LDA gives orthorhombic CaYPt₂ (Amm2, No. 38) a mean density of states in a window of roughly ±0.2 eV centred on E_F of 0.440 states/eV per atom, an average band velocity magnitude at E_F of 5.186 10⁵ m/s, a ħω_p (directional average) of 4.146 eV and an orientation-averaged ρλ product of 17.48 10⁻¹⁶ Ω m².
WC predicts that hexagonal CaRhP (P6̄m2, No. 187) (remark: doubtful) has a mean density of states in a window of roughly ±0.2 eV centred on E_F of 0.719 states/eV per atom.
optPBE-vdW gives rhombohedral ordered HgS₀.₂₅Te₀.₇₅ (R3m, No. 160) (on the lattice of Cd4STe3) a mean density of states in a window of roughly ±0.2 eV centred on E_F of 0.070 states/eV per atom.
PBEsol gives B31 NiSi (+4.5% biaxial strain in the (001) plane, other dimensions held) a mean density of states in a window of roughly ±0.2 eV centred on E_F of 0.259 states/eV per atom, a strain energy of 58.74 meV per atom and an average of the two in-plane principal stresses (tension taken as positive) of 15.87 GPa.
LDA gives hexagonal MoP (P6̄m2, No. 187) (+1% biaxial strain in the (0001) plane) a mean density of states in a window of roughly ±0.2 eV centred on E_F of 0.436 states/eV per atom and an average band velocity magnitude at E_F of 5.703 10⁵ m/s.
AM05 gives TaS (R-3m) a mean density of states in a window of roughly ±0.2 eV centred on E_F of 0.862 states/eV per atom and an average band velocity magnitude at E_F of 5.338 10⁵ m/s.
r2SCAN gives rhombohedral AuSn₂Sb (R3̄m, No. 166) a mean density of states in a window of roughly ±0.2 eV centred on E_F of 0.419 states/eV per atom and an average band velocity magnitude at E_F of 9.936 10⁵ m/s.
LDA predicts that orthorhombic WPt (Pmma, No. 51) (on the lattice of VPt) (remark: doubtful: the average over energy may be far from the value at the Fermi level itself, and can even change the other way) has a mean density of states in a window of roughly ±0.2 eV centred on E_F of 0.583 states/eV per atom.
HSE06 predicts that tetragonal ScPt₂Cu (I4/mmm, No. 139) has a mean density of states in a window of roughly ±0.2 eV centred on E_F of 0.267 states/eV per atom, an average band velocity magnitude at E_F of 7.831 10⁵ m/s, a Hill shear modulus of 71.65 GPa, a polycrystalline Young's modulus (Hill) of 189.0 GPa, an elastic stiffness constant C11 of 237.7 GPa and an elastic stiffness constant C12 of 131.8 GPa.
r2SCAN+D3(BJ) predicts that 1T-TaS₂ (P3̄m1, No. 164) (+1.2% uniaxial strain along [11-20]) has a mean density of states in a window of roughly ±0.2 eV centred on E_F of 0.523 states/eV per atom, an average band velocity magnitude at E_F of 5.174 10⁵ m/s, a strain energy of 1.385 meV per atom and a longitudinal stress in uniaxial tension (+) or compression (−) of 1.821 GPa.
r2SCAN+rVV10 gives tetragonal Hf₂Si₃C₅ (I4̄m2, No. 119) a mean density of states in a window of roughly ±0.2 eV centred on E_F of 0.055 states/eV per atom.
TPSS predicts that hexagonal MoPd₃ (P6₃/mmc, No. 194) has a mean density of states in a window of roughly ±0.2 eV centred on E_F of 0.900 states/eV per atom.